Computed values

With EAM (force field), we obtain for Pt2Mo (001) in Immm (12.4 Å film) a surface energy per unit area of 2.28 J/m2. Calculations on the (010) surface of Nb5GaSn2 in C2/c (10.6 Å film) with PET-MAD-S 1.6 (machine-learned potential) yield a surface energy per unit area of 2.01 J/m2. With r2SCAN+SOC, we obtain for RuTa2 (001) in I4/mmm (14.5 Å film) a surface energy per unit area of 3.86 J/m2. Calculations on MnSrSi (100) in P4/nmm (3.9 Å film) with HSE06 (remark: doubtful: it includes the strain energy of another functional's geometry) yield a surface energy per unit area of 0.95 J/m2.